InAl5N6 [P31m]; DFT-PBEsol; highest zone-centre vibration of the computed cell: 751.2 cm⁻¹
Sn2GeSi [P3m1]; GFN1-xTB (tight binding); lowest optical phonon at the zone centre (negative if imaginary): 16.81 cm⁻¹